Simulation summary

Mg2AuGa2 (C2/m), Hg substituting for Au, 1 in 6; PET-OMAD-S (machine-learned potential); substitutional energy 0.90 eV
Au2CuIn2Sn (P-4m2), aluminum incorporated on the indium sublattice (AlIn) (4-fold site), substitution level 1/8; DFT (PBEsol); substitutional energy -0.39 eV